formula; symmetry; case; theory; remark; result
loss of one H atom from adsorbed CH₃CH₂CH₂CH₃ to the Al/Sc-terminated Al₃Sc(111) surface, leaving CH₃CH₂CH₂CH₂* and H*; -; -; harmonic transition-state theory on RPBE//rev-vdW-DF2; the reactant is unbound in this method, so this means little; "base-10 logarithm of the forward reaction rate constant in s⁻¹ at 200 °C -2.6; base-10 logarithm of the forward reaction rate constant in s⁻¹ at 300 °C 0.0; base-10 logarithm of the forward reaction rate constant in s⁻¹ at 400 °C 1.8"
*CH₃CHC(O)CHCHC + *O → *CH₂CHC(O)CHCHC + *OH on Rh(211); -; -; rev-vdW-DF2; -; "breaking C-H bond distance at the TS 1.39 angstrom; transition-state H–O distance for the bond being formed 1.43 angstrom; absolute value of the transition-state imaginary frequency, frozen slab 1397 cm^-1; total net Bader charge of the adsorbed species in the TS geometry -1.30 e; zero-point energy correction to the forward activation energy -0.13 eV"
elemental silicon-I; -; substitutional sulfur, charge +1, spin 1/2, about C3v symmetry, nucleus: Si with 4 Si at 2.36 Å, 5.87 Å from the atom with the most spin, mean of 9 alike; PBEsol on HSE06 geometries; the isotropic part lacks core polarization; "Fermi-contact hyperfine coupling a for silicon-29 -13.8 MHz; A_dip(²⁹Si) (A∥ = A_iso + 2A_dip) -0.39 MHz"
layered hexagonal (held flat) Al0.75Sc0.25N with Y on 16.7% of the cation sites; -; stress-free, one quasi-random Al28Sc12Y8N48 cell; PBEsol; not checked against measurements; relative energy with respect to the wurtzite phase 79.4 meV per formula unit
Ba-substituted perovskite SrTiO₃ (1 Ba on Sr sites per 4 formula units); -; (001) film at +3% biaxial strain, space group Pm, pseudocubic axes a ≤ b, single domain at 0 K and fixed strain; PBEsol; "the same calculation in r2SCAN+rVV10 missed its lab check; for one orientation of the dopants; the cell is polar, so this may be a frozen ferroelectric's response; omits the quantum motion that keeps real SrTiO3 non-polar"; "lowest principal static dielectric constant 27.5; middle eigenvalue of the static dielectric tensor 58.2; ε_static (largest eigenvalue) 68.1"
gas-phase dissociation TiCpMe3 → TiMe3 + Cp; -; -; r2SCAN-D4//ωB97X-D3(BJ); not checked against measurements; dissociation energy at 0 K 3.73 eV
polar orthorhombic ZrO₂ (space group 29) with cation-site Mg at 3.12% and compensating O vacancies on 1.56% of the O sublattice; -; film orientation (001), biaxial strain +3%, one Zr₃₁MgO₆₃ SQS, switching path: uniform, via Pbcm, oxygen through the cation planes; r2SCAN+rVV10; -; "average anion displacement relative to the cations 0.783 angstrom; path-averaged effective charge of an anion -2.07 e"
SiH(NMe2)3 adsorbed on TiN(111), with a full layer of NH in the places of the next N; -; molecular adsorption, coverage 1.08 nm⁻²; r2SCAN+rVV10; "not checked against measurements; an idealized termination"; adsorption energy, defined as E(adsorbate/surface) − E(surface) − E(free adsorbate) -0.69 eV
Re(0001) with 3.8 Br per nm² on its terrace; -; etch step *ReBr2 + *Br → ReBr3(g) (the Re is an adatom, and takes Br from the terrace), 1.05 nm² cell; rev-vdW-DF2//r2SCAN+rVV10; "not checked against measurements; other bonds change too"; "energy barrier 0.90 eV; reverse barrier height referenced to the adsorbed products 0.05 eV"
gas-phase dissociative electron attachment e⁻ + Ir(MeCp)(CO) → Ir(CO)⁻ + MeCp; -; -; r2SCAN-D4//ωB97X-D3(BJ); "not checked against measurements; a ground state's spin is unsure"; thermodynamic threshold energy at 0 K 1.93 eV
α-cristobalite SiO2(101) with 4.9 F per nm²; -; "Cl atom (bonded to Al; one of 3 alike) of intact adsorbed AlCl3, coverage 0.61 per nm²"; r2SCAN ΔSCF on r2SCAN+rVV10 geometries; its lab check passed, but had no case like this; Cl 2p3/2 BE (vs. E_vac of the adsorbate-free surface, one-point calibration to experiment) 205.14 eV
bare Ru(0001); -; ordered monolayer of the phosphonic acid C12H27O3P (R-PO(OH)2 → RPO3* + H2, R = dodecyl), 4.54 molecules per nm², 2 per cell; BEEF-vdW on rev-vdW-DF2 geometries; not checked against measurements; "ΔE_rxn per molecule (vs uncoated surface + gas, negative if favourable) -2.14 eV; substrate workfunction (WF) before SAM deposition 5.23 eV"
Cl_O in amorphous In-Ga oxide (In:Ga = 1:2); -; at the oxygen site bound to gallium at 1.94 and 1.97 Å and to indium at 2.19 Å before defect formation; HISS; "a learned potential made the glass; not checked against measurements; one site in one model; includes a lasting rearrangement of the glass"; trap depth Ec − Et (−/+) -0.34 eV
hydrogen–vacancy complex (one H in V_O) in amorphous InGaZnO₄ quenched at a rate of 270 K ps⁻¹; -; Ga–H configuration (1.58 Å), 2.78 Å between H and the closest O, charge state q = +1; r2SCAN; "a learned potential made the glass; this method's wavenumbers just missed their lab check"; "harmonic ν_max of H 1825 cm^-1; q_Bader(H) -0.42 e"
O vacancy in an W(110)–a-HfO₂–W(110) sandwich containing 6.2 surplus O atoms per nm²; -; N = 8.8×10¹³ cm⁻², 1.4 Å from the electrode's outermost plane at interface 2, site with 1 Hf and 3 W bonds; PBEsol; one site in one model; electron transfer to the electrode from the defect (QTAIM/Bader), number of electrons 1.06
vitreous Si₄O₅N₂; -; reaction Si-O + NH3 → Si-NH2 + H-O of one molecule with one Si-O bond, transition structure for one 1.62 Å bond taken as typical, between an attacked Si with 3 O and 1 N nearest neighbours and a leaving O with 2 Si at 124° to the bond; r2SCAN+rVV10; "a learned potential made the glass; the attacked bond doesn't fully break"; "atoms-in-molecules (AIM) charge on the Si undergoing attack 3.21 e; Bader charge q(O) of the leaving atom -1.50 e; Bader effective charge of the N atom originating from the molecule -1.58 e; AIM charge on the hydrogen atom being transferred 0.66 e"
elemental tantalum; Im-3m; stretched along [111] with all other stress components relaxed to a constant 8 GPa hydrostatic pressure, stress and strain in excess of their hydrostatic values; r2SCAN; -; "enthalpy change ΔH at a tensile strain of 12.5% 130.5 meV/atom; enthalpy change ΔH at a tensile strain of 15% 174.2 meV/atom; enthalpy change ΔH at a tensile strain of 17.5% 225.0 meV/atom; enthalpy change ΔH at a tensile strain of 20% 282.2 meV/atom"
the gas-phase dissociative electron attachment e⁻ + AlF2Cl → AlF2⁻ + Cl; -; -; PBE0-D3(BJ)//ωB97X-D3(BJ); not checked against measurements; thermodynamic threshold energy at 0 K 2.95 eV
Zn and Nb co-doped wurtzite GaN (33.3% and 16.7% of cation sites, respectively); -; cell and ions relaxed to zero stress, single Ga₂₄Zn₁₆Nb₈N₄₈ SQS cell; r2SCAN; not checked against measurements; "static dielectric constant perpendicular to c at fixed strain 12.37; c-axis static dielectric constant, strain-clamped 15.45"
NH3 adsorbed on Si-terminated hexagonal MoSi2(10-11); -; -; detailed balance with unit sticking on RPBE//rev-vdW-DF2; the same calculation in rev-vdW-DF2 missed its lab check on binding energies; "log10 of the desorption rate constant in s⁻¹ at 200 °C 11.8; log10 of the desorption rate constant in s⁻¹ at 300 °C 12.5; log10 of the desorption rate constant in s⁻¹ at 400 °C 13.0"
polar orthorhombic HfO₂ (space group 29) with cation-site Mg at 6.25% and compensating O vacancies on 3.12% of the O sublattice; -; cell relaxed to zero stress, single Hf₃₀Mg₂O₆₂ SQS, all units switched together through Pbcm, oxygen penetrating the cation planes; HSE06 on r2SCAN+rVV10 geometries; -; calculated Eg (at the transition state) 5.01 eV
180° (100) wall between ferroelectric domains of Pca21 orthorhombic HfO₂; -; with the tetragonal pattern kept and the polar layers in register; PBEsol; not checked against measurements; "areal energy density of the domain wall 239.3 mJ/m²; domain-wall migration barrier for a one-step shift of the whole wall, with O staying in its cation tetrahedron 117.4 mJ/m²; polarization jump across the domain wall, O kept within its cation tetrahedron 108.7 μC cm⁻²"
bare Mo(110) surface; -; "reaction MoCl5 → MoCl5* (between the inhibitors) at a full inhibitor layer of butanal (bound by butanal → C4H7O* + ½ H2; 5.9 per nm²), less one molecule per cell,, cell footprint 1.54 nm², gas pressure set to 10 Pa"; transition-state theory on optB88-vdW//r2SCAN+rVV10; "not checked against measurements; each molecule is taken to wait as the bound ion; from a constrained structure, not a true saddle; the adsorbed precursor is ionized, so this holds only at about one per cell; the inhibitors move aside, over an unknown barrier; the top may be a constrained point on the way into the layer; with estimated vibrations"; log10 of the surface reaction rate constant relative to the adsorbed state, k in s⁻¹, T = 400 °C 9.5
one Hf atom on free-standing monolayer h-BN with a divacancy; -; where it lands; r2SCAN+rVV10; this method missed its lab check; out-of-plane distance from the centre plane of the sheet 1.14 angstrom
CoF₂ + H channel of gas-phase CoHF₂ dissociation; -; -; PBE0-D3(BJ)//ωB97X-D3(BJ); not checked against measurements; dissociation energy at 0 K 1.17 eV
gaseous MoCl5(NHMe2); -; name: pentachloro(dimethylamine)molybdenum; PBE0-D3(BJ)//ωB97X-D3(BJ); "not checked against measurements; a ground state's spin is unsure"; ionization energy (adiabatic) 8.53 eV
amorphous Si₃N₄ surface with 4.3 NH₂ nm⁻² and 4.3 NH nm⁻²; -; SiH4 adsorbed, 1.16 nm² supercell; transition-state theory on rev-vdW-DF2//r2SCAN+rVV10; "not checked against measurements; one patch of a glass that a learned potential made; the slab has a lower form"; "Arrhenius activation energy of molecular desorption at 250 °C 0.23 eV; decadic logarithm of the molecular desorption rate constant in s⁻¹ at 150 °C 11.9; decadic logarithm of the molecular desorption rate constant in s⁻¹ at 250 °C 12.5; decadic logarithm of the molecular desorption rate constant in s⁻¹ at 350 °C 12.8; decadic logarithm of the molecular desorption rate constant in s⁻¹ at 450 °C 13.0"
iridium monosilicide; Pnma; free-standing 0.63 nm thick (001) film, [010] transport at 300 K, 8 atomic layers, two Si-terminated surfaces with an as-cut outer Si–Ir interlayer distance of 0.89 Å; PBEsol + non-self-consistent spin-orbit coupling on rescaled r2SCAN geometries; "not checked against measurements; very sensitive to the Fermi level"; "ballistic Landauer conductance per unit width at μ − EF = -0.2 eV 4.89 G₀/nm; ballistic Landauer conductance per unit width at μ − EF = -0.1 eV 4.36 G₀/nm; ballistic Landauer conductance per unit width at μ − EF = +0.1 eV 4.46 G₀/nm; ballistic Landauer conductance per unit width at μ − EF = +0.2 eV 5.33 G₀/nm"
a Ga dangling bond (backed by three N) near the interface of Al2O3 on Al0.25Ga0.75N(0001); -; 0.9 Å into the Al0.25Ga0.75N from interface 1, the Ga face, (0001), of Al0.25Ga0.75N against Al2O3, total charge 0, reaction: Ga-H + HF → Ga-F + H2; RPBE; "one path at one site in one model; an end point may not be fully relaxed; not checked against measurements"; "ΔEIS relative to a lone neutral passivated DB and HF gas 1.17 eV; E(TS) w.r.t. isolated passivated site (q = 0) + gas-phase HF 1.44 eV; reaction energy for infinitely separated reactants and products -0.64 eV"
In-Ga-Zn oxide (amorphous, 4:2:3 metal atomic ratio); -; O atom (bonded to 2 In and 2 Zn at 2.03 to 2.26 Å), quenched structure 4, no defects; HSE06 on r2SCAN geometries; "such values missed their lab check; a learned potential made the glass"; ¹⁷O quadrupole coupling C_Q (eQV_zz/h) 2.63 MHz
monocation [Au(C₂O₄)(H₂O)₂]⁺ in water solution; -; "square planar, singlet, ligand bound by 2 carboxyl O; ligand, in any protonation state: oxalate"; B3LYP-D4/C-PCM with no outer waters; -; "distance from the Au center to the coordinated carboxyl oxygen 1.978 angstrom; Au–O(water) bond distance 2.056 angstrom"
GaAs(110) slab, initially bare, with Cl surface coverage of 5.9 atoms per square nanometre; -; 1.35 nm² surface cell; HSE06//r2SCAN+rVV10; "a rebuilt layer, which a real surface needn't reach; r2SCAN+rVV10 missed its lab check on level shifts"; "VBM position of the slab on the absolute vacuum scale -6.80 eV; lowest unoccupied state of the slab, referenced to the vacuum level -5.17 eV"